Within DFT-r2SCAN, B2 NiMn [Pm-3m, No. 221] (transition: Curie) is found to have a magnetic energy difference E_disordered − E_ordered of 268 meV per spin, a ratio of spin-disordered to spin-ordered local moment magnitude of 100 % and a pressure change on spin disordering of -1.7 GPa.